Calculated properties

When a freestanding (111) thin film (t = 3.1 nm) of Au in Fm-3m, cubic (13 atomic layers, 300 K, current along [10-1]) is calculated with r2SCAN meta-GGA (remark: not checked against measurements), the width-normalized ballistic conductance at ΔE_F = -0.2 eV is 35.0 G₀/nm, the width-normalized ballistic conductance at ΔE_F = -0.1 eV is 35.3 G₀/nm, the width-normalized ballistic conductance at ΔE_F = +0.1 eV is 36.2 G₀/nm and the width-normalized ballistic conductance at ΔE_F = +0.2 eV is 36.6 G₀/nm.
We ran RPBE on rescaled r²SCAN geometries on a freestanding (001) thin film (t = 1.7 nm) of TiSi2 in Fddd, orthorhombic (with a the shortest axis and c the longest, 8 atomic layers, 300 K, current along [1-10]) (remark: not checked against measurements) and found that its width-normalized ballistic conductance at ΔE_F = -0.2 eV is 10.1 G₀/nm, its width-normalized ballistic conductance at ΔE_F = -0.1 eV is 10.1 G₀/nm, its width-normalized ballistic conductance at ΔE_F = +0.1 eV is 12.0 G₀/nm and its width-normalized ballistic conductance at ΔE_F = +0.2 eV is 13.2 G₀/nm.
When a freestanding (110) thin film (t = 2.26 nm) of Al2Cu in I4/mcm, tetragonal (21 atomic layers, both faces Al-terminated and cut 1.35 Å above the next Al layer, 300 K, current along [001]) is calculated with RPBE on rescaled r²SCAN geometries (remark: not checked against measurements), the width-normalized ballistic conductance at ΔE_F = -0.2 eV is 24.3 G₀/nm, the width-normalized ballistic conductance at ΔE_F = -0.1 eV is 24.8 G₀/nm, the width-normalized ballistic conductance at ΔE_F = +0.1 eV is 23.4 G₀/nm and the width-normalized ballistic conductance at ΔE_F = +0.2 eV is 23.8 G₀/nm.
When a freestanding (111) thin film (t = 1.07 nm) of AlNi in Pm-3m, cubic (13 atomic layers, both faces Al-terminated, with 7.1 N atoms/nm² adsorbed in an ordered layer on the top face, 300 K, current along [10-1]) is calculated with PBEsol on rescaled r²SCAN geometries (remark: not checked against measurements), the width-normalized ballistic conductance is 7.47 G₀/nm, the ballistic conductance per unit cross-sectional area is 0.539 ×10¹⁵ S/m², the area-normalized ballistic conductance relative to bulk is 0.522, the σ/σ_bulk in the constant relaxation time approximation with τ = τ_bulk is 0.308 and the fraction of the adsorbate-free film's ballistic conductance along the same lattice direction is 0.788.
When a freestanding (110) thin film (t = 0.27 nm) of Ir in Fm-3m, cubic (2 atomic layers, 300 K, current along [1-10]) is calculated with PBEsol on rescaled r²SCAN geometries (remark: not checked against measurements), the width-normalized ballistic conductance is 6.56 G₀/nm, the ballistic conductance per unit cross-sectional area is 1.87 ×10¹⁵ S/m², the area-normalized ballistic conductance relative to bulk is 0.917 and the σ/σ_bulk in the constant relaxation time approximation with τ = τ_bulk is 0.812.
We ran PBEsol on rescaled r²SCAN geometries on a freestanding (111) thin film (t = 2.3 nm) of Al in Fm-3m, cubic (10 atomic layers, 300 K, current along [1-21]) (remark: not checked against measurements) and found that its width-normalized ballistic conductance is 35.6 G₀/nm, its ballistic conductance per unit cross-sectional area is 1.19 ×10¹⁵ S/m², its area-normalized ballistic conductance relative to bulk is 0.792 and its σ/σ_bulk in the constant relaxation time approximation with τ = τ_bulk is 0.656.
We ran PBEsol on rescaled r²SCAN geometries on a freestanding (110) thin film (t = 1.3 nm) of ScAl3 in Pm-3m, cubic (9 atomic layers, both faces Al-terminated, 300 K, current along [1-10]) (remark: not checked against measurements) and found that its width-normalized ballistic conductance is 7.27 G₀/nm, its ballistic conductance per unit cross-sectional area is 0.435 ×10¹⁵ S/m², its area-normalized ballistic conductance relative to bulk is 0.754 and its σ/σ_bulk in the constant relaxation time approximation with τ = τ_bulk is 0.435.
When a free-standing 0.84 nm thick (001) film of NiSi in Pnma (12 atomic layers, both faces Si-terminated and cut 0.59 Å above the next Ni layer, with 5.9 H atoms/nm² adsorbed in an ordered layer on the top face, 300 K, current along [010]) is calculated with r2SCAN meta-GGA (remark: not checked against measurements), the width-normalized ballistic conductance at ΔE_F = -0.2 eV is 5.94 G₀/nm, the width-normalized ballistic conductance at ΔE_F = -0.1 eV is 6.23 G₀/nm, the width-normalized ballistic conductance at ΔE_F = +0.1 eV is 5.41 G₀/nm and the width-normalized ballistic conductance at ΔE_F = +0.2 eV is 5.17 G₀/nm.
When a free-standing 0.25 nm thick (110) film of Cu in Fm-3m (2 atomic layers, 300 K, current along [1-10]) is calculated with RPBE on rescaled r²SCAN geometries (remark: not checked against measurements), the width-normalized ballistic conductance at ΔE_F = -0.2 eV is 3.96 G₀/nm, the width-normalized ballistic conductance at ΔE_F = -0.1 eV is 4.25 G₀/nm, the width-normalized ballistic conductance at ΔE_F = +0.1 eV is 4.63 G₀/nm and the width-normalized ballistic conductance at ΔE_F = +0.2 eV is 4.80 G₀/nm.
We ran DFT (PBEsol) on a freestanding (11-20) thin film (t = 0.49 nm) of Co in P63/mmc, hexagonal (4 atomic layers, 300 K, current along [0001]) (remark: not checked against measurements) and found that its width-normalized ballistic conductance at ΔE_F = -0.2 eV is 7.98 G₀/nm, its width-normalized ballistic conductance at ΔE_F = -0.1 eV is 7.13 G₀/nm, its width-normalized ballistic conductance at ΔE_F = +0.1 eV is 7.62 G₀/nm and its width-normalized ballistic conductance at ΔE_F = +0.2 eV is 7.37 G₀/nm.
When a freestanding (100) thin film (t = 0.76 nm) of Rh in Fm-3m, cubic (4 atomic layers, with 6.9 O atoms/nm² adsorbed in an ordered layer on the top face, 300 K, current along [001]) is calculated with r2SCAN meta-GGA (remark: not checked against measurements), the width-normalized ballistic conductance at ΔE_F = -0.2 eV is 14.3 G₀/nm, the width-normalized ballistic conductance at ΔE_F = -0.1 eV is 13.4 G₀/nm, the width-normalized ballistic conductance at ΔE_F = +0.1 eV is 15.1 G₀/nm and the width-normalized ballistic conductance at ΔE_F = +0.2 eV is 13.3 G₀/nm.
When a free-standing 1.24 nm thick (100) film of CoSi2 in Fm-3m (9 atomic layers, both faces Si-terminated, 300 K, current along [001]) is calculated with RPBE on rescaled r²SCAN geometries (remark: not checked against measurements), the width-normalized ballistic conductance at ΔE_F = -0.2 eV is 15.0 G₀/nm, the width-normalized ballistic conductance at ΔE_F = -0.1 eV is 15.4 G₀/nm, the width-normalized ballistic conductance at ΔE_F = +0.1 eV is 13.9 G₀/nm and the width-normalized ballistic conductance at ΔE_F = +0.2 eV is 12.3 G₀/nm.
When a freestanding (111) thin film (t = 0.73 nm) of W in Im-3m, cubic (8 atomic layers, 300 K, current along [10-1]) is calculated with PBEsol on rescaled r²SCAN geometries (remark: not checked against measurements; functionals differ widely on its moments), the width-normalized ballistic conductance at ΔE_F = -0.2 eV is 4.51 G₀/nm, the width-normalized ballistic conductance at ΔE_F = -0.1 eV is 5.42 G₀/nm, the width-normalized ballistic conductance at ΔE_F = +0.1 eV is 6.22 G₀/nm and the width-normalized ballistic conductance at ΔE_F = +0.2 eV is 4.99 G₀/nm.
We ran PBEsol on rescaled r²SCAN geometries on a freestanding (0001) thin film (t = 0.8 nm) of MoP in P-6m2, hexagonal (5 atomic layers, both faces Mo-terminated, 300 K, current along [11-20]) (remark: not checked against measurements; functionals differ widely on its moments) and found that its width-normalized ballistic conductance at ΔE_F = -0.2 eV is 9.51 G₀/nm, its width-normalized ballistic conductance at ΔE_F = -0.1 eV is 9.59 G₀/nm, its width-normalized ballistic conductance at ΔE_F = +0.1 eV is 8.96 G₀/nm and its width-normalized ballistic conductance at ΔE_F = +0.2 eV is 6.84 G₀/nm.
When a free-standing 0.42 nm thick (110) film of Pt in Fm-3m (3 atomic layers, 300 K, current along [1-10]) is calculated with DFT (PBEsol) (remark: not checked against measurements), the width-normalized ballistic conductance at ΔE_F = -0.2 eV is 10.3 G₀/nm, the width-normalized ballistic conductance at ΔE_F = -0.1 eV is 10.4 G₀/nm, the width-normalized ballistic conductance at ΔE_F = +0.1 eV is 9.68 G₀/nm and the width-normalized ballistic conductance at ΔE_F = +0.2 eV is 9.29 G₀/nm.
We ran PBEsol on rescaled r²SCAN geometries on a freestanding (110) thin film (t = 0.85 nm) of AlIr in Pm-3m, cubic (4 atomic layers, 300 K, current along [001]) (remark: not checked against measurements) and found that its width-normalized ballistic conductance at ΔE_F = -0.2 eV is 11.0 G₀/nm, its width-normalized ballistic conductance at ΔE_F = -0.1 eV is 10.0 G₀/nm, its width-normalized ballistic conductance at ΔE_F = +0.1 eV is 8.69 G₀/nm and its width-normalized ballistic conductance at ΔE_F = +0.2 eV is 8.03 G₀/nm.
When a free-standing 1.88 nm thick (110) film of Nb in Im-3m (8 atomic layers, 300 K, current along [001]) is calculated with PBEsol + non-self-consistent spin-orbit coupling on rescaled r²SCAN geometries (remark: not checked against measurements), the width-normalized ballistic conductance at ΔE_F = -0.2 eV is 45.9 G₀/nm, the width-normalized ballistic conductance at ΔE_F = -0.1 eV is 42.4 G₀/nm, the width-normalized ballistic conductance at ΔE_F = +0.1 eV is 39.0 G₀/nm and the width-normalized ballistic conductance at ΔE_F = +0.2 eV is 36.3 G₀/nm.
When a freestanding (100) thin film (t = 0.69 nm) of TaAs in I41md, tetragonal (4 atomic layers, 300 K, current along [001]) is calculated with PBEsol + non-self-consistent spin-orbit coupling on rescaled r²SCAN geometries (remark: not checked against measurements; very sensitive to the Fermi level), the width-normalized ballistic conductance at ΔE_F = -0.2 eV is 1.77 G₀/nm, the width-normalized ballistic conductance at ΔE_F = -0.1 eV is 1.20 G₀/nm, the width-normalized ballistic conductance at ΔE_F = +0.1 eV is 1.60 G₀/nm and the width-normalized ballistic conductance at ΔE_F = +0.2 eV is 2.34 G₀/nm.
When a freestanding (0001) thin film (t = 0.64 nm) of Ru in P63/mmc, hexagonal (3 atomic layers, 300 K, current along [11-20]) is calculated with PBEsol + non-self-consistent spin-orbit coupling on rescaled r²SCAN geometries (remark: not checked against measurements), the width-normalized ballistic conductance is 13.6 G₀/nm, the ballistic conductance per unit cross-sectional area is 1.66 ×10¹⁵ S/m², the area-normalized ballistic conductance relative to bulk is 1.14 and the σ/σ_bulk in the constant relaxation time approximation with τ = τ_bulk is 0.982.
When a free-standing 0.44 nm thick (110) film of Ag in Fm-3m (3 atomic layers, 300 K, current along [001]) is calculated with RPBE on rescaled r²SCAN geometries (remark: not checked against measurements), the width-normalized ballistic conductance is 5.02 G₀/nm, the ballistic conductance per unit cross-sectional area is 0.871 ×10¹⁵ S/m², the area-normalized ballistic conductance relative to bulk is 1.06 and the σ/σ_bulk in the constant relaxation time approximation with τ = τ_bulk is 0.899.
We ran PBEsol + non-self-consistent spin-orbit coupling on rescaled r²SCAN geometries on a free-standing 1.77 nm thick (001) film of NbAs in I41md (12 atomic layers, unlike faces with the top one Nb-terminated, with 8.3 N atoms/nm² adsorbed in an ordered layer on the top face, 300 K, current along the less conductive in-plane <100> axis) (remark: not checked against measurements) and found that its width-normalized ballistic conductance is 6.49 G₀/nm, its ballistic conductance per unit cross-sectional area is 0.287 ×10¹⁵ S/m², its area-normalized ballistic conductance relative to bulk is 6.18 and its σ/σ_bulk in the constant relaxation time approximation with τ = τ_bulk is 5.37.
When a freestanding (110) thin film (t = 1.05 nm) of AlRh in Pm-3m, cubic (5 atomic layers, with 8 N atoms/nm² adsorbed in an ordered layer on the top face, 300 K, current along [001]) is calculated with r2SCAN meta-GGA (remark: not checked against measurements; magnetic here, unlike the bulk, perhaps spuriously; functionals differ widely on its moments; the adsorbed layer is unstable against desorbing as molecules), the width-normalized ballistic conductance is 7.95 G₀/nm, the ballistic conductance per unit cross-sectional area is 0.585 ×10¹⁵ S/m², the area-normalized ballistic conductance relative to bulk is 1.25, the σ/σ_bulk in the constant relaxation time approximation with τ = τ_bulk is 0.975, the G↑/(G↑ + G↓) in the ballistic limit (↑ = majority spin) is 49 % and the fraction of the adsorbate-free film's ballistic conductance along the same lattice direction is 0.881.
When a freestanding (100) thin film (t = 0.69 nm) of ZrN in Fm-3m, cubic (3 atomic layers, 300 K, current along [001]) is calculated with PBEsol on rescaled r²SCAN geometries (remark: not checked against measurements), the width-normalized ballistic conductance is 8.33 G₀/nm, the ballistic conductance per unit cross-sectional area is 0.945 ×10¹⁵ S/m², the area-normalized ballistic conductance relative to bulk is 0.893 and the σ/σ_bulk in the constant relaxation time approximation with τ = τ_bulk is 0.784.
When a freestanding (100) thin film (t = 0.68 nm) of AlMo3 in Pm-3n, cubic (5 atomic layers, both faces Al/Mo-terminated, 300 K, current along the more conductive in-plane <100> axis) is calculated with PBEsol on rescaled r²SCAN geometries (remark: not checked against measurements; functionals differ widely on its moments), the width-normalized ballistic conductance is 7.38 G₀/nm, the ballistic conductance per unit cross-sectional area is 0.846 ×10¹⁵ S/m², the area-normalized ballistic conductance relative to bulk is 1.52 and the σ/σ_bulk in the constant relaxation time approximation with τ = τ_bulk is 1.62.